Relaxed structures from a DFT study of an Al vacancy near the interface of SiO2 on the polar faces of Al0.25Ga0.75N

They can include metastable forms and reference structures, such as a clean host or a free molecule. Learned potentials proposed many of the starting structures, and made any amorphous part.

A periodic cell (Al39Ga118H12N150O146Si66, charge +3), relaxed in HSE06:
531
Lattice="11.0371 11.4701 0 -11.9201 11.4701 0 0.8757 -0.6175 24.9292" pbc="T T T"
N 2.292 8.841 0.427
N -2.988 7.176 0.487
N -9.17 8.831 0.459
N -3.417 18.642 0.498
N -6.849 11.055 0.599
N 4.619 11.077 0.567
N -2.075 4.16 0.683
N 3.292 5.713 0.734
N 0.15 6.446 0.693
N -6.056 7.93 0.693
N 5.426 7.928 0.716
N -2.504 15.615 0.694
N 5.799 16.366 0.744
N 2.856 17.185 0.726
N -0.271 17.906 0.714
N 1.029 3.392 0.843
N -0.728 9.561 0.839
N -5.68 16.354 0.771
N -1.153 21.027 0.845
N -1.1 1.143 0.93
N -3.693 10.313 0.857
N 7.788 10.324 0.868
N -10.034 11.882 0.88
N 1.439 11.889 0.859
N -1.546 12.6 0.934
N -4.687 13.364 0.876
N 6.786 13.39 0.86
N 3.694 14.172 0.944
N 0.597 14.861 0.857
N -7.786 14.154 0.951
Ga -3.451 5.409 1.24
Ga 1.902 7.042 1.226
Ga -1.195 7.714 1.219
Ga -7.378 9.293 1.216
Ga 4.073 9.322 1.159
Ga -3.878 16.861 1.211
Ga -1.604 19.179 1.211
Ga -0.328 4.702 1.324
Ga -4.26 8.506 1.303
Ga 7.236 8.515 1.276
Al -10.412 10.061 1.272
Al 1.042 10.074 1.256
Ga -5.122 11.542 1.349
Ga 6.344 11.576 1.304
Ga -8.169 12.305 1.307
Ga 3.296 12.331 1.287
Ga -0.755 16.163 1.339
Ga 1.491 18.5 1.263
Ga -2.463 2.4 1.395
Ga 2.781 3.955 1.396
Al 5.015 6.159 1.36
Al -1.992 10.852 1.432
Al 9.509 10.864 1.404
Ga -2.901 13.852 1.407
Ga 2.35 15.445 1.422
Al 4.581 17.644 1.373
Al 0.598 1.654 1.451
Al 0.152 13.123 1.452
Ga -6.01 14.614 1.484
Ga 5.465 14.65 1.493
N -3.442 5.454 3.238
N 1.95 7.027 3.219
N -1.212 7.728 3.205
N -7.369 9.231 3.226
N 4.079 9.261 3.165
N 1.09 9.996 3.179
N -3.862 16.909 3.223
N -1.623 19.195 3.207
N 0.667 21.455 3.203
N 0.634 1.647 3.321
N 2.8 3.979 3.34
N -0.309 4.695 3.279
N 4.999 6.215 3.317
N -4.32 8.486 3.257
N 7.178 8.497 3.285
N -2.036 10.797 3.31
N 9.474 10.809 3.292
N -5.143 11.556 3.308
N 6.327 11.587 3.269
N -8.189 12.325 3.291
N 3.277 12.342 3.266
N 0.186 13.118 3.32
N 8.536 13.882 3.346
N -0.743 16.164 3.295
N 4.567 17.695 3.278
N 1.537 18.487 3.261
N -2.944 13.874 3.36
N -6.009 14.657 3.406
N 5.466 14.686 3.409
N 2.368 15.474 3.36
Al 5.384 8.046 3.711
Al 3.183 5.737 3.811
Al 2.359 8.775 3.84
Ga 7.685 10.356 3.805
Al -5.557 16.404 3.841
Ga -3.356 18.659 3.813
Ga -1.119 20.978 3.847
Ga -1.145 1.144 3.909
Ga 1.018 3.439 3.93
Ga -2.09 4.221 3.914
Ga 0.143 6.492 3.855
Ga -2.969 7.227 3.886
Al -6.053 7.992 3.862
Ga -0.698 9.505 3.85
Ga -3.815 10.27 3.909
Ga -6.901 11.017 3.914
Ga 4.564 11.053 3.877
Ga -9.963 11.799 3.867
Ga 1.509 11.801 3.864
Ga -1.588 12.587 3.921
Ga -7.8 14.118 3.931
Ga 3.679 14.133 3.936
Ga 0.6 14.904 3.94
Ga -2.505 15.664 3.919
Al 5.88 16.456 3.911
Al 2.829 17.222 3.902
Ga -0.254 17.949 3.866
Al 1.952 20.232 3.878
Ga -4.703 13.327 3.963
Ga 6.768 13.369 3.952
N 3.187 5.753 5.75
N 5.387 8.075 5.675
N 0.183 6.459 5.838
N -2.954 7.253 5.844
N -6.063 8.034 5.778
N 2.391 8.739 5.758
N -0.701 9.517 5.803
N 7.636 10.349 5.836
N 4.607 11.031 5.833
N -9.977 11.815 5.823
N 1.503 11.809 5.816
N -5.572 16.442 5.788
N 5.887 16.452 5.81
N 2.795 17.231 5.808
N -3.386 18.709 5.837
N 1.963 20.218 5.812
N -1.145 20.985 5.812
N 0.998 3.451 5.872
N -2.033 4.22 5.868
Ga 4.98 6.249 5.905
Ga 7.19 8.543 5.931
N -3.853 10.315 5.872
N -6.879 11.017 5.887
N -1.596 12.586 5.862
N 9.882 12.589 5.856
N -4.73 13.321 5.911
N 6.755 13.32 5.894
N -7.8 14.134 5.887
N 3.675 14.125 5.879
N 0.557 14.916 5.876
N -2.482 15.695 5.883
N -0.257 17.93 5.856
Ga 2.775 3.95 6.431
Al -0.297 4.71 6.441
Al 1.907 7.013 6.387
Al -7.331 9.26 6.447
Al 4.093 9.309 6.419
Ga -2.043 10.779 6.441
Ga 9.457 10.797 6.423
Ga -2.93 13.857 6.446
Ga 8.542 13.88 6.444
Ga 2.346 15.434 6.448
Al -0.722 16.167 6.443
Al 1.502 18.46 6.409
Ga 0.623 1.626 6.452
Ga -3.399 5.474 6.507
Ga -1.18 7.756 6.451
Ga -4.302 8.512 6.49
Ga 1.055 10.035 6.457
Al -5.152 11.554 6.478
Al 6.304 11.581 6.452
Ga -8.216 12.311 6.477
Ga 3.258 12.319 6.478
Ga 0.184 13.09 6.463
Ga -6.025 14.648 6.483
Ga 5.452 14.672 6.47
Ga -3.828 16.932 6.507
Ga 4.574 17.726 6.494
Ga -1.591 19.223 6.45
Ga 0.627 21.507 6.455
N -0.283 4.679 8.332
N 1.939 6.974 8.295
N 4.093 9.318 8.253
N -0.719 16.143 8.335
N 1.509 18.443 8.313
N 0.665 1.577 8.403
N 2.828 3.925 8.377
N -1.204 7.781 8.403
N -7.299 9.242 8.365
N 1.059 10.084 8.421
N -2.039 10.763 8.378
N 9.46 10.767 8.369
N -5.16 11.578 8.379
N 6.313 11.587 8.356
N -8.239 12.373 8.437
N 3.241 12.367 8.431
N 0.214 13.047 8.409
N -2.94 13.844 8.372
N 8.543 13.853 8.371
N 5.423 14.715 8.429
N 2.376 15.399 8.386
N -1.633 19.247 8.416
N 0.621 21.566 8.427
N -3.439 5.45 8.462
N -6.412 6.255 8.492
N -4.344 8.487 8.457
N -6.043 14.731 8.453
N -3.87 16.92 8.486
N 5.249 6.569 8.735
N 5.613 7.614 8.892
Ga 2.426 8.781 8.942
Al 3.678 14.148 8.936
Ga -0.244 17.92 8.938
Ga 1.952 20.238 8.925
Ga 1.002 3.378 9.035
Ga -2.063 4.18 9.01
Ga 0.093 6.486 8.951
Ga -3.81 10.276 9.002
Ga -6.915 11.042 9.031
Ga 4.54 10.987 9.03
Al 1.524 11.829 9.037
Ga -1.592 12.548 8.972
Ga 9.903 12.613 8.98
Ga -4.693 13.337 9.036
Ga 6.753 13.438 9.021
Al -7.795 14.149 8.968
Ga 0.62 14.845 9.037
Ga -2.425 15.562 9.028
Ga 2.853 17.156 9.035
Ga 2.958 5.623 9.147
Ga -2.968 7.247 9.104
Al -6.051 8.014 9.149
Ga -0.693 9.545 9.088
Ga 7.746 10.656 9.117
Al -9.95 11.839 9.056
Al 5.883 16.437 9.135
Ga -1.121 21.024 9.128
Al -5.385 16.221 9.331
Ga -3.094 18.454 9.302
N -7.831 14.207 10.799
N 3.652 14.198 10.773
N -2.038 4.105 10.914
N 0.173 6.494 10.867
N 2.378 8.695 10.876
N -3.778 10.297 10.916
N 7.687 10.265 10.918
N -1.622 12.588 10.869
N 9.857 12.565 10.878
N -2.489 15.583 10.934
N -0.284 17.969 10.861
N 1.921 20.157 10.857
N 0.995 3.314 10.969
N 3.194 5.736 11.035
N -2.94 7.248 11.043
N -6.947 11.028 11.017
N 4.525 11.01 11.017
N -9.925 11.86 11.001
N 1.549 11.859 10.987
N -4.669 13.396 10.979
N 6.817 13.373 10.962
N 0.55 14.781 10.979
N 2.764 17.193 11.013
N -6.132 8.082 11.138
N -0.644 9.587 11.086
N 5.881 16.402 11.094
N -3.38 18.706 11.114
N -1.085 21.054 11.114
N -5.598 16.392 11.181
Al 1.446 18.425 11.202
Al 1.867 6.996 11.281
Ga -0.285 4.679 11.53
Ga -5.12 11.572 11.523
Ga 6.306 11.589 11.545
Ga -8.119 12.467 11.517
Ga 3.354 12.464 11.469
Al 8.584 13.844 11.545
Ga -0.705 16.142 11.539
Al 0.553 1.544 11.555
N 5.321 8.086 11.648
Ga -10.272 10.056 11.619
Ga 1.191 10.058 11.603
Ga -2.04 10.833 11.566
Ga 9.439 10.825 11.638
Al 0.11 13.002 11.552
Al -2.889 13.827 11.562
Ga 5.38 14.557 11.586
Ga 2.74 3.879 11.688
Ga -3.311 5.412 11.665
Ga -1.151 7.753 11.746
Ga -4.258 8.546 11.686
Al -7.527 9.331 11.657
Ga -6.113 14.522 11.66
Ga 2.317 15.357 11.65
Ga 7.145 8.532 11.779
Al 3.958 9.32 11.753
Ga -3.749 16.85 11.761
Ga 4.539 17.689 11.804
Ga -1.544 19.231 11.815
Ga 4.972 6.259 11.971
O 4.67 13.453 13.021
O -8.826 9.749 13.105
O 2.63 9.748 13.141
O -6.877 13.454 13.062
O 0.259 1.004 13.18
H 2.758 3.805 13.208
O -0.21 12.396 13.158
O -2.584 13.613 13.245
O 8.89 13.638 13.231
H 2.357 15.241 13.171
O -0.072 5.15 13.258
H -0.92 7.841 13.262
O 6.539 11.343 13.283
O -4.981 11.428 13.289
O -0.536 16.652 13.258
H -1.319 19.316 13.326
O -2.749 5.253 13.364
O -3.967 8.937 13.446
O -3.21 16.694 13.439
O 7.77 8.939 13.454
O 4.535 17.523 13.621
O 4.885 5.798 13.731
O -2.405 11.047 13.717
O 9.129 11.09 13.699
Si -3.995 10.424 14.044
Si -1.613 12.548 13.957
Si 9.882 12.61 13.958
Si 7.566 10.403 14.059
Si -1.374 5.24 14.199
Si -1.806 16.703 14.235
O 3.304 7.671 14.584
Si 4.786 13.739 14.639
O 2.809 19.161 14.6
Si -8.496 9.271 14.69
Si 3.008 9.252 14.697
Si -6.731 13.755 14.681
O -5.518 14.852 14.789
O 5.956 14.881 14.771
O -7.108 10.039 14.908
O 4.398 10.024 14.91
Si 4.081 6.305 15.035
Si 3.683 17.826 14.958
O 3.313 14.179 15.133
O -1.294 4.003 15.225
O -1.378 6.551 15.178
O -8.193 14.244 15.153
O -1.705 15.458 15.237
O 2.551 16.683 15.213
O -1.823 18.018 15.203
O 2.885 5.254 15.37
O -0.862 1.467 15.501
O 5.196 12.466 15.525
O -1.274 12.912 15.486
O -4.585 10.488 15.557
O 6.941 10.456 15.554
O -6.361 12.477 15.573
O 1.149 3.195 15.747
O 0.743 14.664 15.69
O -9.613 9.537 15.82
O 1.905 9.493 15.846
Si 5.387 10.9 15.844
Si 2.267 15.205 15.817
Si 2.663 3.739 15.896
O -3.724 5.589 15.874
Si -6.135 10.91 15.864
O -4.171 17.055 15.902
Si -0.818 14.392 16.03
Si -0.421 2.951 16.05
Si -4.792 15.538 16.083
Si 6.68 15.552 16.068
O -6.461 6.585 16.326
Si -2.532 6.661 16.29
Si -2.981 18.129 16.314
O 5.005 6.56 16.379
O -2.837 8.256 16.52
O 8.631 8.253 16.545
O -0.55 9.631 16.645
O -3.76 14.491 16.747
O 7.69 14.49 16.745
O -1.013 21.111 16.659
O -5.997 15.725 17.149
O 5.476 15.754 17.132
Si 0.967 9.364 17.179
Si 0.513 20.854 17.175
O 4.907 10.571 17.339
Si -1.998 9.378 17.352
Si 9.465 9.382 17.373
O -6.62 10.561 17.353
O 2.553 15.266 17.379
O 2.987 3.721 17.453
O -0.881 3.055 17.604
O -2.859 10.729 17.622
O 8.607 10.733 17.648
O -1.278 14.495 17.588
Si 5.577 5.738 17.697
O -2.028 6.159 17.743
Si 5.132 17.244 17.659
O -2.463 17.63 17.761
O 1.07 7.911 17.928
O 0.632 19.399 17.918
Si -2.439 2.966 18.097
Si -2.836 14.421 18.087
O -10.06 10.53 18.242
O 1.426 10.517 18.241
O 6.913 6.246 18.512
O -4.573 6.288 18.478
Si 2.686 16.078 18.746
O 3.938 17.109 18.727
Si 3.123 4.581 18.794
O 4.388 5.595 18.767
O -1.594 8.903 18.849
Si -3.071 5.778 18.924
Si -6.554 11.006 18.908
Si 4.928 11.004 18.897
Si -3.449 11.49 18.95
O -3.044 13.04 18.87
O 8.405 13.055 18.883
Si -3.495 17.224 18.942
O -2.047 20.374 18.868
O 1.821 5.518 18.986
Si 8.021 11.501 18.975
O 1.375 17 18.971
O -2.933 4.166 19.08
O -5.022 11.38 19.148
O -7.429 12.358 19.133
O 4.047 12.354 19.102
O -3.322 15.615 19.085
O 6.452 11.372 19.188
Si 1.375 7.042 19.286
Si 0.939 18.525 19.276
O -7.033 9.724 19.796
O 4.433 9.719 19.774
Si -10.241 11.082 19.769
Si 1.237 11.085 19.76
O 2.94 14.892 19.797
O 3.373 3.42 19.873
O 2.102 1.155 19.983
O 2.602 7.786 20.026
O 1.664 12.629 19.964
O 2.168 19.262 20.018
Si -8.34 13.308 20.097
Si 3.141 13.316 20.061
Si -1.527 9.834 20.182
Si 9.948 9.838 20.199
O -0.294 10.866 20.187
O 11.188 10.859 20.202
O -2.589 6.497 20.282
O 0.09 6.87 20.279
O -2.827 10.769 20.261
O 8.658 10.786 20.284
O -3.019 17.95 20.299
O -0.345 18.362 20.275
Si -8.212 9.091 20.713
Si 3.26 9.093 20.703
O -9.344 10.238 20.811
O 2.131 10.243 20.808
Si -1.304 7.12 21.047
Si -1.737 18.594 21.051
O -1.439 8.711 21.322
O -1.893 20.182 21.337
O -7.583 13.345 21.522
O 3.9 13.364 21.485
O -6.105 11.218 22.093
O 5.36 11.231 22.076
O -7.838 8.655 22.242
O 3.642 8.663 22.236
O -1.388 6.457 22.56
Si -6.664 12.62 22.599
Si 4.805 12.641 22.579
O -1.816 17.931 22.566
O 5.362 4.194 23.247
O 1.552 7.316 23.242
O -5.333 8.632 23.172
O 6.153 8.639 23.201
O 4.919 15.675 23.228
O 0.007 4.271 23.283
O -0.438 15.75 23.297
O 1.123 18.777 23.271
O -1.274 1.914 23.391
O -2.694 4.104 23.39
O 2.761 4.711 23.363
O -4.083 6.251 23.404
O -5.48 13.408 23.389
O -1.724 13.385 23.393
O 5.992 13.417 23.372
O -3.132 15.587 23.431
O 2.323 16.16 23.358
O -4.515 17.721 23.416
O 1.566 0.869 23.52
Si 2.688 8.39 23.53
Ga -5.445 10.368 23.524
Ga 6.025 10.387 23.501
O 1.105 12.36 23.514
O 4.692 6.61 23.565
O -2.754 8.327 23.579
O 8.73 8.321 23.608
O -1.135 10.34 23.647
O -3.707 10.909 23.603
O 7.772 10.904 23.601
O 4.231 18.087 23.558
Si 2.274 19.839 23.554
Ga 1.187 5.575 23.657
Si -2.527 6.742 23.672
O -9.459 9.85 23.705
O 2 9.87 23.676
O 10.35 10.342 23.673
O 3.691 12.123 23.723
Ga -4.896 15.175 23.716
Ga 6.581 15.193 23.711
Ga 0.767 17.033 23.675
Si -2.955 18.204 23.676
Si -1.266 3.462 23.791
Si -5.328 7.232 23.843
O -7.77 12.099 23.75
Si -1.699 14.925 23.803
Si 3.771 16.548 23.85
Ga -0.184 0.596 23.869
Si 4.212 5.078 23.85
Si 6.161 7.231 23.85
Ga -0.638 12.057 23.871
Si -2.608 9.848 24.014
Si 8.873 9.85 24.017
Si -9.187 11.403 24.045
Si 2.278 11.423 24.026
H 1.923 2.75 24.748
H 0.082 9.046 24.75
H -3.842 12.707 24.781
H 7.627 12.76 24.765
H 1.499 14.226 24.762
H -0.32 20.506 24.754
H -6.809 13.565 24.867
H 4.67 13.598 24.86
